Calculated properties

1. K2 Sn1 Te4 Th1 (space group No. 10): HSE06 calculated smallest direct gap 1.50 eV, calculated Eg^SOC 1.27 eV, calculated lowest direct bandgap including spin-orbit interaction 1.44 eV
2. Cd1 Hf1 O6 Te1 (space group No. 163): HSE06 calculated smallest direct gap 4.22 eV, calculated Eg^SOC 3.94 eV, calculated lowest direct bandgap including spin-orbit interaction 4.21 eV
3. MgHgSe2 (space group Cm): HSE06 calculated smallest direct gap 1.50 eV, calculated Eg^SOC 1.41 eV, calculated lowest direct bandgap including spin-orbit interaction 1.41 eV
4. Nb2 S7 Sb2 (space group No. 44): HSE06 calculated smallest direct gap 1.03 eV, calculated Eg^SOC 0.79 eV, calculated lowest direct bandgap including spin-orbit interaction 0.99 eV
5. Cl1 Co1 O6 Se2 Sm1 (space group No. 2): HSE06 (remark: 4f levels left out) calculated smallest direct gap 4.72 eV
6. As2 Cd1 Ge1 K1 (space group No. 2): HSE06 calculated smallest direct gap 1.44 eV, calculated Eg^SOC 1.32 eV
7. Ge1 Rb1 Te3 (space group No. 2): r2SCAN+rVV10 calculated smallest direct gap 0.99 eV, calculated Eg^SOC 0.83 eV
8. Ag1 S7 Sn1 Y3 (space group No. 173): HSE06 calculated smallest direct gap 2.54 eV, calculated Eg^SOC 2.52 eV, calculated lowest direct bandgap including spin-orbit interaction 2.53 eV